r²SCAN+rVV10 predicts that trigonal Ge2Te3 [P-31m, no. 162] (remark: without scattering by electrons) has an a-axis lattice thermal conductivity at 300 K (r2SCAN, phonon BTE) of 2.40 W/m-K, a lattice thermal conductivity along the b axis at 300 K (BTE, r2SCAN) of 2.40 W/m-K, a lattice thermal conductivity κL in the c direction at 300 K from the phonon BTE with the r2SCAN functional of 0.95 W/m-K and a lattice thermal conductivity along the most conductive direction at 300 K (dispersion-corrected r2SCAN) of 2.4 W/m-K. DFT-r2SCAN gives orthorhombic Ag2O3 [Fdd2, no. 43] an a-axis lattice thermal conductivity at 300 K (r2SCAN, phonon BTE) of 33.57 W/m-K, a lattice thermal conductivity along the b axis at 300 K (BTE, r2SCAN) of 24.18 W/m-K, a lattice thermal conductivity κL in the c direction at 300 K from the phonon BTE with the r2SCAN functional of 12.98 W/m-K, a mean free path above which phonons carry half of the heat at 300 K (Boltzmann transport, r²SCAN) of 84.8 nm, an isotopically pure average lattice thermal conductivity at 300 K (r2SCAN, BTE) of 23.99 W/m-K and a proportion of heat-carrying phonon scattering due to four-phonon interactions in an r2SCAN BTE calculation at 300 K of 5.6 %. DFT-r2SCAN gives trigonal Sc2In4O9 [P-3c1, no. 165] an a-axis lattice thermal conductivity at 300 K (r2SCAN, phonon BTE) of 10.42 W/m-K, a lattice thermal conductivity along the b axis at 300 K (BTE, r2SCAN) of 10.42 W/m-K, a lattice thermal conductivity κL in the c direction at 300 K from the phonon BTE with the r2SCAN functional of 10.45 W/m-K, a mean free path above which phonons carry half of the heat at 300 K (Boltzmann transport, r²SCAN) of 118.0 nm, an isotopically pure average lattice thermal conductivity at 300 K (r2SCAN, BTE) of 10.50 W/m-K and a proportion of heat-carrying phonon scattering due to four-phonon interactions in an r2SCAN BTE calculation at 300 K of 4.1 %. r²SCAN+rVV10 predicts that BaSnS3 [Pnma] has an a-axis lattice thermal conductivity at 300 K (r2SCAN, phonon BTE) of 2.12 W/m-K, a lattice thermal conductivity along the b axis at 300 K (BTE, r2SCAN) of 3.84 W/m-K, a lattice thermal conductivity κL in the c direction at 300 K from the phonon BTE with the r2SCAN functional of 2.29 W/m-K, a mean free path above which phonons carry half of the heat at 300 K (Boltzmann transport, r²SCAN) of 33.7 nm, an isotopically pure average lattice thermal conductivity at 300 K (r2SCAN, BTE) of 2.78 W/m-K and a proportion of heat-carrying phonon scattering due to four-phonon interactions in an r2SCAN BTE calculation at 300 K of 5.0 %.